First-principles data

Crystal  Space group  Method  Density of states within about 0.4 eV of the Fermi energy [states/eV per atom]
Hf₅ZrN₆  P2/m  SCAN  0.282